Calculations on RuO4 adsorbed on a full inhibitor layer of butylamine (bound by BuNH2 → C4H10N* + ½ H2; 5.6 per nm²), less one molecule per cell, on clean (100)-oriented TiN surface (1.78 nm² periodic slab model) with transition-state theory on optB88-vdW//r2SCAN+rVV10 (remark: not checked against measurements; the adsorbed precursor has a lower state, perhaps behind a barrier; with estimated vibrations) yield an activation energy for molecular desorption from the Arrhenius equation at 250 °C of 2.98 eV, a base-10 logarithm of the rate constant for desorption of the intact molecule in s⁻¹ at 150 °C of -17.8, a base-10 logarithm of the rate constant for desorption of the intact molecule in s⁻¹ at 250 °C of -10.9 and a base-10 logarithm of the rate constant for desorption of the intact molecule in s⁻¹ at 350 °C of -6.3.

With transition-state theory on rev-vdW-DF2//r2SCAN+rVV10, we obtain for bis(cyclopentadienyl)ruthenium adsorbed on a full inhibitor layer of bis(dimethylamino)dimethylsilane (bound by SiMe2(NMe2)2 + H* → SiC4H12N* + C2H7N; 2.1 per nm²) on a-SiO2 slab with 4.1 surface OH per nm² (1.45 nm² periodic slab model) (remark: not checked against measurements; one patch of a glass that a learned potential made; the slab has a lower form; with estimated vibrations) an activation energy for molecular desorption from the Arrhenius equation at 250 °C of 0.58 eV, a base-10 logarithm of the rate constant for desorption of the intact molecule in s⁻¹ at 150 °C of 9.4, a base-10 logarithm of the rate constant for desorption of the intact molecule in s⁻¹ at 250 °C of 10.7 and a base-10 logarithm of the rate constant for desorption of the intact molecule in s⁻¹ at 350 °C of 11.6.

With transition-state theory on r2SCAN+rVV10, we obtain for MoCl5 adsorbed on a full inhibitor layer of HCOOH (bound by HCOOH → CHO2* + ½ H2; 7.4 per nm²), less one molecule per cell, on clean W(110) (1.48 nm² periodic slab model) (remark: not checked against measurements; with estimated vibrations) an activation energy for molecular desorption from the Arrhenius equation at 400 °C of 2.22 eV, a log10 of the prefactor of molecular desorption in s⁻¹ at 400 °C of 18.7, a base-10 logarithm of the rate constant for desorption of the intact molecule in s⁻¹ at 250 °C of -2.8, a base-10 logarithm of the rate constant for desorption of the intact molecule in s⁻¹ at 400 °C of 2.0 and a base-10 logarithm of the rate constant for desorption of the intact molecule in s⁻¹ at 550 °C of 5.0.

Calculations on HfCl4 adsorbed on clean Mo(110) (1.12 nm² periodic slab model) with transition-state theory on optB88-vdW//r2SCAN+rVV10 (remark: not checked against measurements) yield an activation energy for molecular desorption from the Arrhenius equation at 250 °C of 2.71 eV, a base-10 logarithm of the rate constant for desorption of the intact molecule in s⁻¹ at 150 °C of -15.2, a base-10 logarithm of the rate constant for desorption of the intact molecule in s⁻¹ at 250 °C of -9.0, a base-10 logarithm of the rate constant for desorption of the intact molecule in s⁻¹ at 350 °C of -4.9 and a base-10 logarithm of the rate constant for desorption of the intact molecule in s⁻¹ at 450 °C of -1.9.

With transition-state theory on optB88-vdW//r2SCAN+rVV10, we obtain for MoO2Cl2 adsorbed on a full inhibitor layer of isopropanol (bound by iPrOH + OH* → C3H7O* + H2O; 3.6 per nm²), less one molecule per cell, on a-Al2O3 slab with 7.2 surface OH per nm² (1.11 nm² periodic slab model) (remark: not checked against measurements; one patch of a glass that a learned potential made; the slab has a lower form; with estimated vibrations) an activation energy for molecular desorption from the Arrhenius equation at 400 °C of 1.25 eV, a base-10 logarithm of the rate constant for desorption of the intact molecule in s⁻¹ at 250 °C of 5.9, a base-10 logarithm of the rate constant for desorption of the intact molecule in s⁻¹ at 400 °C of 8.6 and a base-10 logarithm of the rate constant for desorption of the intact molecule in s⁻¹ at 550 °C of 10.3.

Calculations on tetrakis(dimethylamido)hafnium adsorbed on a full inhibitor layer of methanethiol (bound by MeSH + OH* → CH3S* + H2O; 3.3 per nm²), less one molecule per cell, on amorphous HfO2 with 6.7 OH per nm² (1.19 nm² cell) with transition-state theory on HSE06-D3(BJ)//r2SCAN+rVV10 (remark: not checked against measurements; one patch of a glass that a learned potential made; with estimated vibrations) yield an activation energy for molecular desorption from the Arrhenius equation at 250 °C of 1.38 eV, a base-10 logarithm of the rate constant for desorption of the intact molecule in s⁻¹ at 150 °C of 2.6, a base-10 logarithm of the rate constant for desorption of the intact molecule in s⁻¹ at 250 °C of 5.8 and a base-10 logarithm of the rate constant for desorption of the intact molecule in s⁻¹ at 350 °C of 7.9.

With transition-state theory on optB88-vdW//r2SCAN+rVV10, we obtain for tetrakis(dimethylamido)hafnium adsorbed on a full inhibitor layer of 1,2,4-triazole (bound by triazole → C2H3N3*; 3.8 per nm²), less one molecule per cell, on clean Ru(0001) (1.57 nm² periodic slab model) (remark: not checked against measurements; it binds more strongly between the inhibitors; with estimated vibrations) an activation energy for molecular desorption from the Arrhenius equation at 250 °C of 1.04 eV, a base-10 logarithm of the rate constant for desorption of the intact molecule in s⁻¹ at 150 °C of 6.7, a base-10 logarithm of the rate constant for desorption of the intact molecule in s⁻¹ at 250 °C of 9.1 and a base-10 logarithm of the rate constant for desorption of the intact molecule in s⁻¹ at 350 °C of 10.7.

Calculations on bis(cyclopentadienyl)cobalt adsorbed on a full inhibitor layer of acetylacetone (enol) (bound by Hacac → C5H7O2* + ½ H2; 2.7 per nm²), less one molecule per cell, on bare Cu(111) (1.48 nm² cell) with transition-state theory on optB88-vdW//r2SCAN+rVV10 (remark: not checked against measurements; with estimated vibrations) yield an activation energy for molecular desorption from the Arrhenius equation at 250 °C of 1.13 eV, a base-10 logarithm of the rate constant for desorption of the intact molecule in s⁻¹ at 150 °C of 3.0, a base-10 logarithm of the rate constant for desorption of the intact molecule in s⁻¹ at 250 °C of 5.6 and a base-10 logarithm of the rate constant for desorption of the intact molecule in s⁻¹ at 350 °C of 7.3.

Calculations on dimethylbis(methylcyclopentadienyl)hafnium adsorbed on a full inhibitor layer of acetylacetone (enol) (bound by Hacac + NH2* → C5H7O2* + NH3; 3.4 per nm²), less one molecule per cell, on NH2/NH-terminated amorphous Si3N4 (4.3 NH2/nm², 4.3 NH/nm²) (1.16 nm² periodic slab model) with transition-state theory on rev-vdW-DF2//r2SCAN+rVV10 (remark: not checked against measurements; one patch of a glass that a learned potential made; the slab has a lower form; with estimated vibrations) yield an activation energy for molecular desorption from the Arrhenius equation at 250 °C of 0.70 eV, a base-10 logarithm of the rate constant for desorption of the intact molecule in s⁻¹ at 150 °C of 10.1, a base-10 logarithm of the rate constant for desorption of the intact molecule in s⁻¹ at 250 °C of 11.7 and a base-10 logarithm of the rate constant for desorption of the intact molecule in s⁻¹ at 350 °C of 12.7.

With transition-state theory on HSE06-D3(BJ)//r2SCAN+rVV10, we obtain for bis(ethylcyclopentadienyl)ruthenium adsorbed on a full inhibitor layer of acetylacetone (enol) (bound by Hacac + OH* → C5H7O2* + H2O; 2.8 per nm²), less one molecule per cell, on native oxide of Co metal (wurtzite CoO(0001) model, 5.7 bridging OH groups per nm²) (1.40 nm² periodic slab model) (remark: not checked against measurements; with estimated vibrations) an activation energy for molecular desorption from the Arrhenius equation at 250 °C of 0.76 eV, a base-10 logarithm of the rate constant for desorption of the intact molecule in s⁻¹ at 150 °C of 9.1, a base-10 logarithm of the rate constant for desorption of the intact molecule in s⁻¹ at 250 °C of 10.9 and a base-10 logarithm of the rate constant for desorption of the intact molecule in s⁻¹ at 350 °C of 12.1.